compound & system & functional & remark & E_rel (refs. bulk P42/mnm rutile and free H₂O, 0 K) [meV per cation] & E_rel of the parent bulk (ref. bulk rutile, P42/mnm) [meV per cation] \\
\hline
free-standing (112)-oriented anatase TiO₂ film (I41/amd, 6 cation layers thick) & 1 H₂O adsorbed on each surface per 29 Å² cell & r2SCAN+rVV10 & not checked against measurements; these methods wrongly put other TiO2 phases below rutile & 122.1 & -4.3 \\